DFT results

PET-OMat-S (machine-learned potential) predicts that rhombohedral Ba₂MgAu (space group R3m, rhombohedral) has a single-crystal elastic constant C44 of 4.70 GPa, a ν_H of 0.284, a longitudinal sound velocity v_l (polycrystalline) of 2.031 km s⁻¹, a transverse sound velocity v_t of the polycrystalline aggregate of 1.116 km s⁻¹ and a Debye temperature from elastic constants of 104.4 K.

DFT-PBEsol gives a neutral vacancy on the Ti sublattice in tetragonal TiCu₃S₄ (space group I4̄2m, tetragonal) (cell size N_atoms = 32) a density of electronic states g(E) within roughly 0.4 eV on either side of the Fermi level of 0.700 states/eV per atom.